{"compound": "regular O atom near the a-Al2O3/a-InGa3Zn2O8 interface", "system": "6.5 Å into the amorphous InGa3Zn2O8 from interface 2, total charge +1, reaction: O-H → H on another O, sought towards the channel's middle", "method": "r2SCAN + harmonic transition-state theory", "remark": "one path at one site in one model; only H's modes are counted; no tunnelling; not checked against measurements", "KIE (k_H/k_D) of the reverse reaction at 125 °C": 3.7, "KIE (k_H/k_D) of the reverse reaction at 400 °C": 2.4}